Calculated properties

| Compound | Case | Method | Remark | Ga 2p3/2 binding energy (referenced to the vacuum level of the adsorbate-free surface, calibrated to one measured line) [eV] |
|---|---|---|---|---|
| bare β-Ga2O3(010) | surface Ga atom (bonded to 5 O, and to F of the adsorbate; 1.6 Å below the adsorbate-free surface's top heavy atom) beside reacted NF3 (split into NO (with O from the slab, with no bond to the surface) and 3 × F (on Ga)), coverage 0.73 per nm² | HSE06 ΔSCF on r²SCAN+rVV10 geometries | its lab check passed, but had no case like this; the surface is metastable, as it has a lower form; its calibration, in a metal, may not carry over; other products may be lower | 1123.79 |
| pristine GaAs(110) | surface Ga atom (bonded to 3 As, and to S of the adsorbate; 0.4 Å below the adsorbate-free surface's top heavy atom) beside intact adsorbed H2S, surface coverage 0.74 nm⁻² | PBEsol ΔSCF on r²SCAN+rVV10 geometries | its lab check passed, but had no case like this; its calibration, in a metal, may not carry over | 1121.77 |